Simulation summary

orthorhombic TiTaCo2Si2 (1 0 0) in Pmn21, No. 31, 5.5 Å thin film
functional: DFT (PBE)
density of states N(E) averaged over approximately EF ± 0.2 eV: 0.889 states/eV per atom

tetragonal Hf2TaC3 (0 0 1) in I4/mmm, No. 139, 20.6 Å thin film
functional: DFT (PBEsol)
density of states N(E) averaged over approximately EF ± 0.2 eV: 0.208 states/eV per atom